Computed values

According to scalar-relativistic CCSD(T), an isolated pair of neutral V and Sr atoms (lowest electronic state found, relative to the separate atoms) (remark: not checked against measurements) has an interaction potential at an internuclear distance of 1.5 Å of 15.96 eV, an interaction potential at an internuclear distance of 1.6 Å of 10.59 eV and an interaction potential at an internuclear distance of 2.4 Å of 0.744 eV.
According to scalar-relativistic Hartree-Fock, an isolated system of one neutral carbon atom and one neutral bismuth atom (most stable electronic state found, E = 0 for the dissociated atoms) (remark: not checked against measurements) has an interaction potential at an internuclear distance of 0.2 Å of 7902.2 eV, an interaction potential at an internuclear distance of 0.25 Å of 4940.4 eV, an interaction potential at an internuclear distance of 0.3 Å of 3242.1 eV, an interaction potential at an internuclear distance of 0.35 Å of 2200.6 eV, an interaction potential at an internuclear distance of 0.4 Å of 1550.1 eV and an interaction potential at an internuclear distance of 0.45 Å of 1125.8 eV.
At the scalar-relativistic LDA level, an isolated pair of neutral Tc and Pb atoms (lowest electronic state found, relative to the separate atoms) (remark: not checked against measurements; lacks spin-orbit coupling, which matters here) shows an interaction potential at an internuclear distance of 1.1 Å of 187.4 eV, an interaction potential at an internuclear distance of 1.2 Å of 122.6 eV, an interaction potential at an internuclear distance of 1.3 Å of 80.39 eV, an interaction potential at an internuclear distance of 1.4 Å of 52.52 eV, an interaction potential at an internuclear distance of 1.5 Å of 34.08 eV and an interaction potential at an internuclear distance of 1.6 Å of 21.68 eV.
At the scalar-relativistic LDA level, an isolated pair of neutral Be and N atoms (lowest electronic state found, relative to the separate atoms) (remark: not checked against measurements) shows an interaction potential at an internuclear distance of 0.6 Å of 52.40 eV, an interaction potential at an internuclear distance of 0.7 Å of 33.26 eV, an interaction potential at an internuclear distance of 0.8 Å of 19.26 eV, an interaction potential at an internuclear distance of 0.9 Å of 9.688 eV, an interaction potential at an internuclear distance of 1 Å of 3.808 eV and an interaction potential at an internuclear distance of 1.1 Å of 0.479 eV.
At the scalar-relativistic PBE0 level, an isolated pair of neutral C and Cs atoms (lowest electronic state found, relative to the separate atoms) (remark: not checked against measurements) shows an interaction potential at an internuclear distance of 1 Å of 69.37 eV, an interaction potential at an internuclear distance of 1.1 Å of 44.35 eV, an interaction potential at an internuclear distance of 1.2 Å of 27.98 eV, an interaction potential at an internuclear distance of 1.3 Å of 17.47 eV, an interaction potential at an internuclear distance of 1.4 Å of 10.78 eV and an interaction potential at an internuclear distance of 1.5 Å of 6.519 eV.
According to scalar-relativistic CCSD(T), an isolated system of one neutral iron atom and one neutral tantalum atom (most stable electronic state found, E = 0 for the dissociated atoms) (remark: not checked against measurements; lacks spin-orbit coupling, which matters here; less sure, as one determinant describes the pair poorly) has an interaction potential at an internuclear distance of 1.6 Å of 0.874 eV and an interaction potential at an internuclear distance of 1.8 Å of -1.837 eV.
At the scalar-relativistic PBE0 level, an isolated pair of neutral K and Br atoms (lowest electronic state found, relative to the separate atoms) (remark: not checked against measurements) shows an interaction potential at an internuclear distance of 1.8 Å of 5.241 eV, an interaction potential at an internuclear distance of 2 Å of 0.482 eV, an interaction potential at an internuclear distance of 2.2 Å of -2.032 eV and an interaction potential at an internuclear distance of 2.4 Å of -3.262 eV.
At the scalar-relativistic r2SCAN level, an isolated system of one neutral germanium atom and one neutral mercury atom (most stable electronic state found, E = 0 for the dissociated atoms) (remark: not checked against measurements) shows an interaction potential at an internuclear distance of 2.4 Å of -0.628 eV.
According to scalar-relativistic LDA, an isolated pair of neutral Na and Sn atoms (lowest electronic state found, relative to the separate atoms) (remark: not checked against measurements) has an interaction potential at an internuclear distance of 0.25 Å of 6092.3 eV, an interaction potential at an internuclear distance of 0.3 Å of 4021.2 eV, an interaction potential at an internuclear distance of 0.35 Å of 2803.5 eV, an interaction potential at an internuclear distance of 0.4 Å of 2002.8 eV, an interaction potential at an internuclear distance of 0.45 Å of 1443.8 eV and an interaction potential at an internuclear distance of 0.5 Å of 1058.0 eV.
According to scalar-relativistic Hartree-Fock, an isolated pair of neutral Al and Rh atoms (lowest electronic state found, relative to the separate atoms) (remark: not checked against measurements) has an interaction potential at an internuclear distance of 1.1 Å of 61.90 eV, an interaction potential at an internuclear distance of 1.2 Å of 38.85 eV, an interaction potential at an internuclear distance of 1.3 Å of 24.31 eV, an interaction potential at an internuclear distance of 1.4 Å of 15.18 eV, an interaction potential at an internuclear distance of 1.5 Å of 9.444 eV and an interaction potential at an internuclear distance of 1.6 Å of 5.848 eV.
According to scalar-relativistic LDA, an isolated system of one neutral technetium atom and one neutral mercury atom (most stable electronic state found, E = 0 for the dissociated atoms) (remark: not checked against measurements) has an interaction potential at an internuclear distance of 0.9 Å of 436.9 eV, an interaction potential at an internuclear distance of 1 Å of 270.0 eV, an interaction potential at an internuclear distance of 1.1 Å of 170.9 eV, an interaction potential at an internuclear distance of 1.2 Å of 110.4 eV, an interaction potential at an internuclear distance of 1.3 Å of 72.30 eV and an interaction potential at an internuclear distance of 1.4 Å of 47.81 eV.
At the scalar-relativistic Hartree-Fock level, an isolated pair of neutral Rh and Te atoms (lowest electronic state found, relative to the separate atoms) (remark: not checked against measurements) shows an interaction potential at an internuclear distance of 0.8 Å of 660.4 eV, an interaction potential at an internuclear distance of 0.9 Å of 417.3 eV, an interaction potential at an internuclear distance of 1 Å of 270.1 eV, an interaction potential at an internuclear distance of 1.1 Å of 177.1 eV, an interaction potential at an internuclear distance of 1.2 Å of 115.7 eV and an interaction potential at an internuclear distance of 1.3 Å of 74.90 eV.
At the scalar-relativistic CCSD(T) level, an isolated neutral Ir–Ir atom pair (most stable electronic state found, E = 0 for the dissociated atoms) (remark: not checked against measurements; lacks spin-orbit coupling, which matters here; less sure, as one determinant describes the pair poorly) shows an interaction potential at an internuclear distance of 2 Å of -2.332 eV and an interaction potential at an internuclear distance of 2.2 Å of -3.204 eV.
According to scalar-relativistic CCSD(T), an isolated pair of neutral K and Cu atoms (lowest electronic state found, relative to the separate atoms) (remark: not checked against measurements) has an interaction potential at an internuclear distance of 1.8 Å of 1.695 eV, an interaction potential at an internuclear distance of 2 Å of 0.146 eV and an interaction potential at an internuclear distance of 2.2 Å of -0.724 eV.
According to scalar-relativistic Hartree-Fock, an isolated system of one neutral phosphorus atom and one neutral bismuth atom (most stable electronic state found, E = 0 for the dissociated atoms) (remark: not checked against measurements; lacks spin-orbit coupling, which matters here) has an interaction potential at an internuclear distance of 1.6 Å of 13.80 eV, an interaction potential at an internuclear distance of 1.8 Å of 4.910 eV, an interaction potential at an internuclear distance of 2 Å of 1.224 eV and an interaction potential at an internuclear distance of 2.2 Å of -0.187 eV.
At the scalar-relativistic r2SCAN level, an isolated system of one neutral vanadium atom and one neutral xenon atom (most stable electronic state found, E = 0 for the dissociated atoms) (remark: not checked against measurements; r2SCAN's free V atom has a configuration that isn't the lowest in CCSD(T)) shows an interaction potential at an internuclear distance of 1 Å of 181.9 eV, an interaction potential at an internuclear distance of 1.1 Å of 120.9 eV, an interaction potential at an internuclear distance of 1.2 Å of 81.85 eV, an interaction potential at an internuclear distance of 1.3 Å of 55.85 eV, an interaction potential at an internuclear distance of 1.4 Å of 38.64 eV and an interaction potential at an internuclear distance of 1.5 Å of 26.77 eV.
At the scalar-relativistic Hartree-Fock level, an isolated system of one neutral iodine atom and one neutral xenon atom (most stable electronic state found, E = 0 for the dissociated atoms) (remark: not checked against measurements) shows an interaction potential at an internuclear distance of 0.35 Å of 10225.4 eV, an interaction potential at an internuclear distance of 0.4 Å of 7172.9 eV, an interaction potential at an internuclear distance of 0.45 Å of 5156.2 eV, an interaction potential at an internuclear distance of 0.5 Å of 3809.2 eV, an interaction potential at an internuclear distance of 0.6 Å of 2133.4 eV and an interaction potential at an internuclear distance of 0.7 Å of 1293.1 eV.
At the scalar-relativistic ωB97M-V level, an isolated system of one neutral sodium atom and one neutral platinum atom (most stable electronic state found, E = 0 for the dissociated atoms) (remark: not checked against measurements; lacks spin-orbit coupling, which matters here) shows an interaction potential at an internuclear distance of 1.5 Å of 9.687 eV, an interaction potential at an internuclear distance of 1.6 Å of 5.866 eV, an interaction potential at an internuclear distance of 1.8 Å of 1.743 eV, an interaction potential at an internuclear distance of 2 Å of -0.409 eV and an interaction potential at an internuclear distance of 2.2 Å of -1.594 eV.
At the scalar-relativistic LDA level, an isolated system of one neutral phosphorus atom and one neutral cobalt atom (most stable electronic state found, E = 0 for the dissociated atoms) (remark: not checked against measurements) shows an interaction potential at an internuclear distance of 1.1 Å of 29.11 eV, an interaction potential at an internuclear distance of 1.2 Å of 16.44 eV, an interaction potential at an internuclear distance of 1.3 Å of 8.166 eV, an interaction potential at an internuclear distance of 1.4 Å of 2.906 eV, an interaction potential at an internuclear distance of 1.5 Å of -0.393 eV and an interaction potential at an internuclear distance of 1.6 Å of -2.365 eV.
According to scalar-relativistic r2SCAN, an isolated system of one neutral tin atom and one neutral platinum atom (most stable electronic state found, E = 0 for the dissociated atoms) (remark: not checked against measurements; lacks spin-orbit coupling, which matters here) has an interaction potential at an internuclear distance of 1.1 Å of 199.9 eV, an interaction potential at an internuclear distance of 1.2 Å of 128.8 eV, an interaction potential at an internuclear distance of 1.3 Å of 83.02 eV, an interaction potential at an internuclear distance of 1.4 Å of 52.33 eV, an interaction potential at an internuclear distance of 1.5 Å of 31.78 eV and an interaction potential at an internuclear distance of 1.6 Å of 18.20 eV.
According to scalar-relativistic CCSD(T), an isolated pair of neutral Sc and Mn atoms (lowest electronic state found, relative to the separate atoms) (remark: not checked against measurements) has an interaction potential at an internuclear distance of 0.25 Å of 6150.5 eV, an interaction potential at an internuclear distance of 0.3 Å of 3962.0 eV, an interaction potential at an internuclear distance of 0.35 Å of 2650.0 eV, an interaction potential at an internuclear distance of 0.4 Å of 1847.4 eV, an interaction potential at an internuclear distance of 0.45 Å of 1339.9 eV and an interaction potential at an internuclear distance of 0.5 Å of 1000.3 eV.
At the scalar-relativistic MP2 level, an isolated system of one neutral iodine atom and one neutral rhenium atom (most stable electronic state found, E = 0 for the dissociated atoms) (remark: not checked against measurements; lacks spin-orbit coupling, which matters here; less sure, as one determinant describes the pair poorly) shows an interaction potential at an internuclear distance of 2.4 Å of -1.774 eV.
According to scalar-relativistic CCSD(T), an isolated system of one neutral selenium atom and one neutral palladium atom (most stable electronic state found, E = 0 for the dissociated atoms) (remark: not checked against measurements) has an interaction potential at an internuclear distance of 1.6 Å of 7.111 eV, an interaction potential at an internuclear distance of 1.8 Å of 0.473 eV and an interaction potential at an internuclear distance of 2 Å of -1.898 eV.
At the scalar-relativistic Hartree-Fock level, an isolated system of one neutral oxygen atom and one neutral silicon atom (most stable electronic state found, E = 0 for the dissociated atoms) (remark: not checked against measurements) shows an interaction potential at an internuclear distance of 0.35 Å of 790.8 eV, an interaction potential at an internuclear distance of 0.4 Å of 557.4 eV, an interaction potential at an internuclear distance of 0.45 Å of 403.9 eV, an interaction potential at an internuclear distance of 0.5 Å of 300.8 eV, an interaction potential at an internuclear distance of 0.6 Å of 180.0 eV and an interaction potential at an internuclear distance of 0.7 Å of 116.4 eV.
At the scalar-relativistic r2SCAN level, an isolated system of one neutral nitrogen atom and one neutral scandium atom (most stable electronic state found, E = 0 for the dissociated atoms) (remark: not checked against measurements) shows an interaction potential at an internuclear distance of 0.9 Å of 34.89 eV, an interaction potential at an internuclear distance of 1 Å of 18.26 eV, an interaction potential at an internuclear distance of 1.1 Å of 8.706 eV, an interaction potential at an internuclear distance of 1.2 Å of 2.977 eV, an interaction potential at an internuclear distance of 1.3 Å of -0.558 eV and an interaction potential at an internuclear distance of 1.4 Å of -2.694 eV.
According to scalar-relativistic LDA, an isolated system of one neutral vanadium atom and one neutral osmium atom (most stable electronic state found, E = 0 for the dissociated atoms) (remark: not checked against measurements) has an interaction potential at an internuclear distance of 0.3 Å of 9706.3 eV, an interaction potential at an internuclear distance of 0.35 Å of 6471.2 eV, an interaction potential at an internuclear distance of 0.4 Å of 4407.9 eV, an interaction potential at an internuclear distance of 0.45 Å of 3077.5 eV, an interaction potential at an internuclear distance of 0.5 Å of 2207.2 eV and an interaction potential at an internuclear distance of 0.6 Å of 1202.7 eV.
According to scalar-relativistic CCSD(T), an isolated system of one neutral magnesium atom and one neutral manganese atom (most stable electronic state found, E = 0 for the dissociated atoms) (remark: not checked against measurements) has an interaction potential at an internuclear distance of 1.1 Å of 40.81 eV, an interaction potential at an internuclear distance of 2.6 Å of 0.534 eV, an interaction potential at an internuclear distance of 2.8 Å of 0.248 eV and an interaction potential at an internuclear distance of 3 Å of 0.096 eV.
According to scalar-relativistic r2SCAN, an isolated pair of neutral Li and Ta atoms (lowest electronic state found, relative to the separate atoms) (remark: not checked against measurements; lacks spin-orbit coupling, which matters here) has an interaction potential at an internuclear distance of 2.2 Å of -0.774 eV.
According to scalar-relativistic CCSD(T), an isolated system of one neutral iron atom and one neutral cadmium atom (most stable electronic state found, E = 0 for the dissociated atoms) (remark: not checked against measurements) has an interaction potential at an internuclear distance of 0.3 Å of 7988.8 eV, an interaction potential at an internuclear distance of 0.35 Å of 5373.9 eV, an interaction potential at an internuclear distance of 0.4 Å of 3743.6 eV, an interaction potential at an internuclear distance of 0.45 Å of 2697.4 eV, an interaction potential at an internuclear distance of 0.6 Å of 1053.8 eV and an interaction potential at an internuclear distance of 0.7 Å of 587.8 eV.
At the scalar-relativistic Hartree-Fock level, an isolated pair of neutral Ar and Hg atoms (lowest electronic state found, relative to the separate atoms) (remark: not checked against measurements) shows an interaction potential at an internuclear distance of 0.7 Å of 682.0 eV, an interaction potential at an internuclear distance of 0.8 Å of 411.8 eV, an interaction potential at an internuclear distance of 0.9 Å of 256.5 eV, an interaction potential at an internuclear distance of 1 Å of 165.7 eV, an interaction potential at an internuclear distance of 1.1 Å of 110.6 eV and an interaction potential at an internuclear distance of 1.2 Å of 75.42 eV.
According to scalar-relativistic MP2, an isolated system of one neutral aluminum atom and one neutral cobalt atom (most stable electronic state found, E = 0 for the dissociated atoms) (remark: not checked against measurements) has an interaction potential at an internuclear distance of 0.15 Å of 11780.8 eV, an interaction potential at an internuclear distance of 0.2 Å of 6740.6 eV, an interaction potential at an internuclear distance of 0.25 Å of 4306.0 eV, an interaction potential at an internuclear distance of 0.3 Å of 2826.0 eV, an interaction potential at an internuclear distance of 0.35 Å of 1901.1 eV and an interaction potential at an internuclear distance of 0.4 Å of 1323.5 eV.
At the scalar-relativistic ωB97M-V level, an isolated system of one neutral iron atom and one neutral tellurium atom (most stable electronic state found, E = 0 for the dissociated atoms) (remark: not checked against measurements) shows an interaction potential at an internuclear distance of 1.3 Å of 43.45 eV, an interaction potential at an internuclear distance of 1.4 Å of 28.01 eV, an interaction potential at an internuclear distance of 1.5 Å of 17.42 eV, an interaction potential at an internuclear distance of 1.6 Å of 10.22 eV, an interaction potential at an internuclear distance of 1.8 Å of 2.397 eV and an interaction potential at an internuclear distance of 2 Å of -0.787 eV.